DFT results

GGA-PBE run on hexagonal MoP, -3% biaxial strain in the (10-10) plane, other dimensions held finished: mean nearest-neighbour (NN) spacing = 2.405 Å, shortest bond length from Mo to its first coordination sphere = 2.405 Å, maximum distance from Mo to its first-shell neighbors = 2.415 Å